Relaxed structures from a DFT study of Pd on Zr's site in ZrN (Fm-3m)

They can include metastable forms and reference structures, such as a clean host or a free molecule. Learned potentials proposed many of the starting structures, and made any amorphous part.

A periodic cell (N64PdZr63), relaxed in PBEsol:
128
Lattice="0 9.1045 9.1045 9.1045 0 9.1045 9.1045 9.1045 0" pbc="T T T"
Zr 6.871 9.102 2.25
Zr 9.105 11.337 2.246
N 2.274 2.271 2.274
Zr 2.274 4.549 2.274
N 4.552 4.552 2.272
Zr 4.556 6.829 2.272
N 6.833 6.83 2.274
N 9.135 9.073 2.408
N 4.551 2.269 4.549
N 2.274 4.553 4.55
N 6.835 4.553 4.549
N 9.106 6.829 4.538
N 6.832 9.103 4.527
N 11.379 9.102 4.537
N 9.106 11.377 4.526
Zr 0.006 4.55 4.557
Zr 4.546 4.557 4.551
Zr 2.278 6.827 4.553
N 4.551 6.83 4.55
Zr 6.829 6.832 4.55
Zr 4.553 9.099 4.557
Zr 9.106 9.103 4.623
Zr 6.831 11.377 4.552
Zr 11.377 11.378 4.551
N 6.828 2.275 6.831
N 9.105 4.529 6.828
N 4.547 4.557 6.833
Zr 6.83 4.557 6.825
Zr 11.379 4.551 6.83
N 2.28 6.824 6.829
Zr 4.559 6.832 6.828
N 6.828 6.831 6.826
Zr 9.101 6.827 6.831
N 11.384 6.825 6.825
Zr 13.658 6.828 6.832
N 4.538 9.102 6.833
Zr 6.829 9.104 6.818
Zr 11.38 9.106 6.827
N 13.678 9.104 6.828
Zr 4.556 11.374 6.836
N 6.829 11.38 6.831
Zr 9.103 11.38 6.821
N 11.377 11.38 6.826
Zr 13.652 11.38 6.828
Zr 6.835 13.654 6.832
N 9.107 13.671 6.833
Zr 11.375 13.651 6.825
Zr 2.245 9.099 6.871
N 9.104 9.104 6.859
Zr 9.108 15.963 6.874
Pd 8.707 0.388 9.029
N 9.15 2.463 9.11
N 6.827 4.538 9.104
N 11.382 4.536 9.104
Zr 9.101 4.629 9.101
N 4.541 6.833 9.105
Zr 6.827 6.819 9.105
Zr 11.38 6.828 9.104
N 13.671 6.827 9.104
Zr 2.246 6.859 9.106
N 9.108 6.852 9.106
N 2.399 9.08 9.109
Zr 4.623 9.101 9.104
N 6.862 9.105 9.105
Zr 9.111 9.098 9.106
N 11.356 9.1 9.106
Zr 13.579 9.109 9.102
N 15.742 9.06 9.111
Zr 2.256 11.33 9.106
N 9.103 11.346 9.105
N 4.537 11.375 9.104
Zr 6.821 11.386 9.105
Zr 11.39 11.381 9.105
N 13.67 11.381 9.104
Zr 15.909 11.403 9.106
Zr 9.108 13.585 9.104
Zr 4.556 13.652 9.105
N 6.833 13.671 9.104
N 11.375 13.668 9.105
Zr 13.646 13.665 9.105
N 9.129 15.81 9.109
Zr 6.877 15.954 9.106
Zr 2.244 9.099 11.341
Zr 9.108 15.964 11.338
N 9.105 4.53 11.38
Zr 6.831 4.556 11.383
Zr 4.559 6.83 11.381
N 6.828 6.83 11.383
Zr 9.1 6.83 11.379
N 11.385 6.824 11.385
N 4.539 9.102 11.376
Zr 6.831 9.104 11.392
N 9.105 9.103 11.354
Zr 11.378 9.107 11.383
N 13.677 9.104 11.38
Zr 4.556 11.376 11.373
N 6.829 11.38 11.377
Zr 9.103 11.378 11.39
N 11.379 11.38 11.383
Zr 13.654 11.379 11.381
N 15.934 11.378 11.375
Zr 6.834 13.654 11.376
N 9.107 13.669 11.376
Zr 11.378 13.651 11.384
N 13.653 13.66 11.377
N 11.385 15.928 11.382
Zr 9.104 9.106 13.588
Zr 6.83 6.829 13.657
N 9.106 6.828 13.673
N 6.83 9.103 13.682
N 11.38 9.103 13.674
Zr 6.829 11.379 13.654
N 9.105 11.378 13.683
Zr 11.38 11.377 13.656
N 13.657 11.373 13.659
Zr 9.11 13.656 13.653
N 11.378 13.657 13.658
Zr 13.651 13.661 13.657
N 15.94 13.656 13.659
Zr 11.384 15.93 13.657
N 13.656 15.935 13.658
Zr 13.655 18.204 13.654
N 9.136 9.073 15.799
Zr 6.858 9.101 15.949
N 11.376 11.377 15.935
N 13.658 13.654 15.938
N 15.936 15.937 15.935
Zr 9.106 11.35 15.953
